Computed values

Pb (space group Im-3m), uniaxial strain ∥ [001]: +0.5% by MS2 => electronic DOS in a window of about ±0.2 eV centered on the Fermi energy 0.587 states/eV per atom, average Fermi velocity 13.38 10⁵ m/s
Sn₂H₆Cl₅SeTa (space group Cmc2₁) by rVV10 => formation energy from the elements -0.53 eV atom⁻¹
CaCuOSe (space group P4/nmm) by SevenNet-0 (machine-learned potential) => lowest zone-center optical phonon frequency (negative if imaginary) -90.28 cm-1
MnCu₂ (space group Immm) by PET-OMat-S (machine-learned potential) (remark: doubtful: it relaxed to a cell whose proportions differ from the given one's by over 8%) => formation energy from the elements 0.08 eV atom⁻¹
MoNi₃ (space group R-3m), same cell size and shape as MoPd₃ by EAM (force field) => Voigt–Reuss–Hill shear modulus 17.96 GPa, aggregate Young's modulus Y (VRH) 49.76 GPa, C11 111.4 GPa, C12 64.23 GPa, C13 48.65 GPa, C33 105.9 GPa
MgAg₃ (space group Pmmn) by LAK => electronic DOS in a window of about ±0.2 eV centered on the Fermi energy 0.251 states/eV per atom
CdZn₂O₃ (space group P3m1), ε_biax = +2.25% in the (10-10) plane, all other strains zero by HSE06 hybrid DFT => calculated band gap E_g 1.16 eV
MnNi₅ (space group P-62m), -2.25% isotropic strain within the (0001) plane by MACE-MPA-0 (machine-learned potential) => volume 10.8 Å³ per atom
MgHgZn₂TeSe₃ (space group Cm), ε_biax = +3% in the (001) plane, all other strains zero by PET-OMat-S (machine-learned potential) => strain energy E_s 14.08 meV atom⁻¹, mean biaxial stress (tension positive) 2.550 GPa
C2H9N4O4As (space group Cc), at 0.5 GPa by r2SCAN+D3(BJ) => a 6.616 Å, mass per unit volume 2.151 g/cm3, avg. NN distance r_NN 1.161 Å, shortest N nearest-neighbour distance 1.012 Å, maximum first-shell N–neighbour separation r_max 1.037 Å
Cu₂GeSTe₂ (space group Imm2) by r2SCAN meta-GGA => maximum first-shell Te–neighbour separation r_max 2.618 Å
La₃Fe₂Ge₂ (space group Immm) by PET-OMat-S (machine-learned potential) => volume 23.7 Å³ per atom
ZnTi₂Te₄ (space group C2/m) by HSE06 hybrid DFT => calculated band gap E_g 0.00 eV
Hf₄CN₃ (space group C2/c), shear strain of +4.5% between the [010] and [100] directions by optB88-vdW => calculated band gap E_g 0.00 eV
Au₂GaAsSe₄ (space group I-4), same cell size and shape as Ag₂GaAsSe₄ by DFT (PBEsol) => 50th-percentile optical transition energy 1.854 eV
CoCu₃Sn₄ (space group P4/mmm) by DFT (PBEsol) => formation energy from the elements 0.18 eV atom⁻¹
ordered Si₀.₅Sn₀.₅ (space group P-4m2) by MS-B86bl => calculated band gap E_g 0.00 eV
In₃GaAl₂As₅P (space group Cm) by PBEsol+D3(BJ) => calculated min. direct gap 0.526 eV
PuS (space group P6₃/mmc), wurtzite-type initial configuration by r2SCAN meta-GGA => electronic DOS in a window of about ±0.2 eV centered on the Fermi energy 1.933 states/eV per atom, average Fermi velocity 0.791 10⁵ m/s, spin polarization near the Fermi level 96.45 %, maximum local spin moment 5.565 Bohr magnetons, total-energy difference E − E_Pm-3m 127.3 meV atom⁻¹
Sr3GeO (space group Pnma) by rMS-RPBEl => calculated band gap E_g 0.56 eV
CrAsS₄, freestanding sheet, same cell size and shape as CrPS₄ by DFT (PBEsol) => maximum local spin moment 2.544 Bohr magnetons
Ti₄Rh₄Bi₃As (space group P-43m) by DFT-LDA => energy at which optical absorption first reaches 10 per micrometre 1.558 eV, reflectivity R(λ = 589 nm) 63.64 %, refractive index at 589 nm 5.303, 589 nm extinction coefficient 4.314, refractive index at 193 nm 1.077, 193 nm extinction coefficient 2.040
PuBi (space group Fm-3m) by r2SCAN meta-GGA => net magnetization 2.53 μ_B/atom
Ga₄N₂PAs (space group Pmm2) by r2SCAN+D3(BJ) => mass per unit volume 4.263 g/cm3, avg. NN distance r_NN 1.955 Å, a 3.503 Å, unit-cell parameter c 6.278 Å, d_avg (Ga site to first-shell neighbours) 1.898 Å
YRh₂B₂C (space group I4/mmm), under 20 GPa pressure by r2SCAN meta-GGA => a 3.672 Å, unit-cell parameter c 10.07 Å, mass per unit volume 8.032 g/cm3, avg. NN distance r_NN 1.870 Å, shortest Rh nearest-neighbour distance 2.117 Å, maximum first-shell Rh–neighbour separation r_max 2.117 Å
TaRe3Se6Te2 (space group P-6m2) by r2SCAN+D3(BJ) => net magnetization 0.14 μ_B/atom
NbMo₂CrN₂ (space group P4mm) by PBEsol+SOC => electronic DOS in a window of about ±0.2 eV centered on the Fermi energy 0.415 states/eV per atom, maximum local spin moment 1.983 Bohr magnetons, max. abs. orbital moment on a single atom 0.042 Bohr magnetons
Ni₄Cu₂InGa (space group I4/mmm) by DFT (PBEsol) => volume 12.1 Å³ per atom
In₄GaAlAs₆ (space group Cm), +1.6% isotropic strain within the (001) plane by r2SCAN meta-GGA => strain energy E_s 5.287 meV atom⁻¹, mean biaxial stress (tension positive) 1.990 GPa
NbSi₂ (space group P6/mmm) by r2SCAN+rVV10 => formation energy from the elements -0.05 eV atom⁻¹; vs observed: NbSi2 (P6222): formation enthalpy -32.1 kcal/mol, or -0.464 eV/atom (298 K)
C (space group C2/m), uniaxial strain ∥ [100]: -0.5% by vdW-DF2 => electron effective mass m* 0.47 m_e; vs observed: unstrained C (diamond, Fd-3m): electron mass 0.386 m_e (single crystal, conductivity, time-resolved cyclotron resonance)
Mo₂IrPt₅ (space group Amm2) by r2SCAN meta-GGA => volume 15.2 Å³ per atom